We ran r2SCAN+rVV10//rev-vdW-DF2 on MoI₄ adsorbed on Si-terminated Mo₃Si(110) precovered with 7.4 Cl per nm² (slab area 1.35 × 10⁻¹⁴ cm² per cell) (remark: the same calculation in rev-vdW-DF2 missed its lab check on clean surfaces; the layer rearranges into a higher form than its reference, and a lower one may exist) and found that its binding energy to the surface (negative if bound) is -1.08 eV.

When SiH2(NEt2)2 adsorbed on bare GaAs(110) (coverage 0.55 per nm², intact) is calculated with ωB97M-V//r2SCAN+rVV10 (remark: the same calculation in r2SCAN+rVV10 missed its lab check), the ΔE_ads (negative means binding) is -1.23 eV.